DFT results

* (213̄0)-oriented 180° domain wall in ZnO with the wurtzite structure, an IDB* with a kink every 2½ cells, whose step moves those kinks: r²SCAN+rVV10 average zinc bond length within a domain 1.967 Å, average zinc bond length at the domain wall 1.965 Å, mean Zn bond length at the transition state for domain-wall motion 1.974 Å